According to HSE06, SrRh2Si2 (#139) has a ΔEf of -1.07 eV/atom.
At the r2SCAN level, cubic perovskite barium titanium oxide shows a calculated density of 6.061 g/cm3, a ⟨dNN⟩ of 2.164 Å, a lattice constant a of 3.998 Å and an average nearest-neighbor distance at the 6-coordinate Ti site of 1.999 Å. Experimentally, BaTiO3 (Pm-3m) has a density of 6.02 g/cm³ (cubic) and a = 4.009 Å (cubic, above 120 C transition).
At the r2SCAN level, ScSiGeTaO8 (#119) (+1.6% (001) biaxial strain) (remark: doubtful) shows a me* of 2.31 mₑ.
At the HSE06 level, silver antimony ditelluride (#166) shows a calculated electronic band gap of 0.00 eV. As measured, AgSbTe2 (rocksalt, Fm-3m) has a band gap of 0.01 eV.